Compound & Space group & System & Functional & Result \\
\hline
Pd₁₂Au₃Sb & P4/mmm & Au-site In (In_Au) (site 1 of 2), sublattice concentration 1/6 & r²SCAN & electronic density of states near the Fermi level (within about 0.4 eV) 0.876 states/eV per atom \\
K₂SrCr₂O₈ & R3̄m & neutral O vacancy (V_O) (2-fold site), 52-atom supercell & GGA-PBEsol & total magnetization of the cell 2 μ_B \\